{"formula": "alpha-MoB2", "sg": "P6/mmm", "case": "palladium atom occupying a molybdenum lattice site (Pd(Mo)), 6.25% Pd", "xc": "r²SCAN", "unit-cell parameter a [Å]": 3.018, "lattice parameter c [Å]": 3.343, "⟨dNN⟩ (dopant site, 12-fold coordination) [Å]": 2.430, "relative change in volume per atom [%]": 0.660}
{"formula": "Sc6SbAs3S2", "sg": "P-1", "xc": "r²SCAN", "unit-cell parameter a [Å]": 3.860, "b lattice parameter [Å]": 7.759, "lattice parameter c [Å]": 8.625}